Calculated properties

formula, system, functional, remark, Arrhenius activation energy of molecular desorption (250 °C) [eV], log10 of the rate constant of molecular desorption in s⁻¹ (150 °C), log10 of the rate constant of molecular desorption in s⁻¹ (250 °C), log10 of the rate constant of molecular desorption in s⁻¹ (350 °C)
amorphous Si3N4 with surface densities of 4.3 NH2 and 4.3 NH per nm², "Mo(CO)6 adsorbed on a full inhibitor layer of acetic acid (bound by AcOH + NH2* → C2H3O2* + NH3; 4.3 per nm²), less one molecule per cell,, A = 1.16 nm² per cell", transition-state theory on HSE06-D3(BJ)//r2SCAN+rVV10, not checked against measurements; one patch of a glass that a learned potential made; the slab has a lower form; with estimated vibrations, 0.54, 10.0, 11.2, 12.1